First-principles data

r2SCAN run on Mg2SiO4 (P-3m1), +1% biaxial strain in the (0001) plane finished: cell length a = 5.998 angstrom, c-axis length = 4.760 angstrom, density ρ = 3.150 g/cm³, mean NN distance = 1.772 angstrom, shortest O–neighbor distance in the first coordination shell = 1.615 angstrom, maximum distance from O to its first-shell neighbors = 1.656 angstrom [measured: unstrained Mg2SiO4 (Pnma): density = 3.2 g/cm³ (theoretical density)]
r2SCAN run on Ga2MgO4 (Cmcm, no. 63) finished: cell length a = 2.874 angstrom, length of lattice vector b = 9.520 angstrom, c-axis length = 9.589 angstrom, density ρ = 5.766 g/cm³, mean NN distance = 1.969 angstrom [measured: Ga2MgO4 (spinel, Fd-3m): density = 5.317 g/cm³ (single crystal, X-ray density)]